formula	space group	system	functional	remark	result
BiSbS3	P2_1/m	-	PET-OMAD-S (machine-learned potential)	-	mean atomic volume 24.6 Å³ per atom
MgLu3O	Pm-3m	-	r2SCAN meta-GGA	-	formation energy -1.23 eV atom⁻¹
Zr2WS6	C2/m	-	r2SCAN+rVV10	doubtful: the cells may be in different spin or electronic states, so their differences needn't come from the stated change	mean NN distance 2.485 Å; average W-site bond length (6 nearest neighbors) 2.449 Å
Mo5CuAl2	P-4m2	-	DFT (PBEsol)	-	electrical resistivity at 300 K 111.8 micro-ohm cm
KRb3Ge2As4	Cm	-	HSE06 hybrid DFT	-	mean atomic volume 33.4 Å³ per atom
BaSr5Si2O10	Fmm2	(001) biaxial strain, ε = -2.4%	r2SCAN meta-GGA	-	E_strained − E_unstrained 9.359 meV per atom; half-trace of the in-plane stress tensor (compression negative) -4.358 GPa
GeIn2Te4	R3m	-	rVV10	-	density of states within about 0.2 eV of the Fermi energy 0.255 states/eV per atom
MgAg2PbSe4	I-42m	-	r2SCAN meta-GGA	-	ρ 5.616 g/cm³; mean NN distance 2.618 Å; a-axis lattice constant 6.029 Å; c-axis lattice parameter 12.41 Å; average Pb-site bond length (4 nearest neighbors) 2.683 Å